Calculated properties

DFT (r2SCAN) run on orthorhombic Dy3Ni4Si4 in Immm finished: mean atomic volume = 15.8 A^3/atom
r²SCAN+rVV10 run on orthorhombic Ba2MgP2 in Cmc21 finished: mean atomic volume = 30.2 A^3/atom
DFT (r2SCAN) run on (10-11) trigonal MoGaGe surface in P3212 finished: surface energy = 1.71 J/m^2
hybrid DFT (HSE06) run on orthorhombic Sc2ZrO5 in Pnma finished: computed min. direct gap = 4.93 eV, bandgap calculated with spin–orbit coupling (SOC) = 4.93 eV, crystal density = 4.45 g/cm³, signed distance to the hull of all other phases (positive above) = 147 meV atom⁻¹